DFT results

When ordered ScSi0.5Ge0.5 (Amm2) is calculated with MS2, the calculated E_gap is 0.0 eV.

When Sc2Mn2CoNi3 (Fmmm) is calculated with r²SCAN, the calculated E_gap is 0.0 eV.

We ran r²SCAN+rVV10 on NiIrW2 (Pmmm) (at the lattice parameters of W2IrPt) and found that its calculated E_gap is 0.0 eV.

We ran r²SCAN on NbZrN2 (P4/mmm) (applied [110]–[001] shear of +3.38%) and found that its calculated E_gap is 0.0 eV.